Simulation summary

4H-SiC (P63mc), substitutional rhenium on the silicon site, 4H polytype, charge +2, spin 1/2, on the quasi-cubic site of Si, about C1 symmetry, nucleus: Si with 4 C at 1.87 to 1.94 Å, 3.18 Å from the atom with the most spin
functional: r2SCAN on HSE06 geometries
remark: the isotropic part lacks core polarization
isotropic ²⁹Si hyperfine coupling a: -31.5 MHz
axial ²⁹Si hyperfine coupling b (A∥ = a + 2b): -2.89 MHz

β-Si3N4 (P63/m), defect pair of substitutional magnesium on the silicon site and substitutional carbon on the silicon site, charge -1, spin 1/2, about C1 symmetry, nucleus: Si with 4 N at 1.70 to 1.74 Å, 1.7 Å from the atom with the most spin
functional: HSE06
remark: the isotropic part lacks core polarization
isotropic ²⁹Si hyperfine coupling a: 28.4 MHz
axial ²⁹Si hyperfine coupling b (A∥ = a + 2b): -0.79 MHz

alpha-quartz SiO2, defect pair of a native oxygen interstitial and substitutional zirconium on the silicon site, charge +1, spin 1/2, about C1 symmetry, nucleus: Si with 4 O at 1.60 to 1.64 Å, 3.52 Å from the atom with the most spin
functional: r2SCAN on HSE06 geometries
remark: the isotropic part lacks core polarization
isotropic ²⁹Si hyperfine coupling a: -0.20 MHz
axial ²⁹Si hyperfine coupling b (A∥ = a + 2b): -0.31 MHz

zinc-blende SiGe, substitutional rhenium on the silicon site, an ordered alloy, charge 0, spin 1/2, about D2d symmetry, nucleus: Si with 4 Ge at 2.40 Å, 7.86 Å from the atom with the most spin, mean of 8 alike
functional: HSE06
remark: the isotropic part lacks core polarization
isotropic ²⁹Si hyperfine coupling a: -1.07 MHz
axial ²⁹Si hyperfine coupling b (A∥ = a + 2b): -0.14 MHz

diamond cubic Si, defect pair of selenium on a lattice site and germanium on a lattice site, charge +1, spin 1/2, about C3v symmetry, nucleus: Si with 4 Si at 2.35 to 2.36 Å, 3.67 Å from the atom with the most spin, mean of 3 alike
functional: PBEsol on HSE06 geometries
remark: probably depends on the cell's size; the isotropic part lacks core polarization
isotropic ²⁹Si hyperfine coupling a: -8.43 MHz
axial ²⁹Si hyperfine coupling b (A∥ = a + 2b): -0.46 MHz

sinoite (Si2N2O), defect pair of substitutional fluorine on the oxygen site and substitutional fluorine on the oxygen site, charge -1, spin 1/2, about Cs symmetry, nucleus: Si with 3 N at 1.74 to 1.77 Å, 2.94 Å from the atom with the most spin, mean of 2 alike
functional: DD-PBE0 on HSE06 geometries
remark: this charge is never the stable one; the isotropic part lacks core polarization
isotropic ²⁹Si hyperfine coupling a: -11.3 MHz
axial ²⁹Si hyperfine coupling b (A∥ = a + 2b): -0.85 MHz

sapphire (Al2O3), defect pair of substitutional zirconium on the aluminum site and substitutional silicon on the aluminum site, charge -1, spin 1/2, about C1 symmetry, nucleus: Si with 3 O at 1.74 to 1.76 Å, part of the defect, 2.5 Å from the atom with the most spin
functional: DD-PBE0 on HSE06 geometries
remark: this charge is never the stable one; the isotropic part lacks core polarization
isotropic ²⁹Si hyperfine coupling a: 90.3 MHz
axial ²⁹Si hyperfine coupling b (A∥ = a + 2b): -1.45 MHz